Simulation summary

crystal & symmetry & system & method & remark & result \\
\hline
HfTi2Cr2N5 & R3m & -3.6% biaxial strain in the (10-10) plane & DFT-r2SCAN & - & V/N 9 Å^3/atom \\
Pd$_3$LaB & Pm$\bar{3}$m, cubic & - & PBEsol+SOC & - & density of electronic states g(E) within roughly 0.2 eV on either side of the Fermi level 0.865 states/eV per atom \\
Pd$_2$ScBaSb$_2$ & P$\bar{3}$m1, trigonal & - & DFT-PBEsol & - & V/N 24 Å^3/atom \\
Co$_2$RuFeY$_4$ & Pm, monoclinic & - & MGGAC & - & density of electronic states g(E) within roughly 0.2 eV on either side of the Fermi level 0.825 states/eV per atom; spin polarisation of the electronic states near the Fermi level -34.05 %; largest atomic spin magnetic moment 2.340 μ_B \\
Al$_2$Cu$_5$ & I4/mmm, tetragonal & under an applied pressure of 2.5 GPa & r2SCAN+SOC & - & V/N 12 Å^3/atom \\
Pb3CdSe2Te2 & R-3m & - & DFT (LDA) & doubtful: it includes the strain energy of another functional's geometry & E$_f$ -0.4 eV per atom \\
COS & R3m, rhombohedral & under an applied pressure of 1 GPa & HSEsol & - & calculated minimum direct band gap 6.150 eV \\
FeHf$_2$Si & Pmmn, orthorhombic & - & r2SCAN+rVV10 & - & density of electronic states g(E) within roughly 0.2 eV on either side of the Fermi level 0.761 states/eV per atom; spin polarisation of the electronic states near the Fermi level -23.13 %; largest atomic spin magnetic moment 1.899 μ_B \\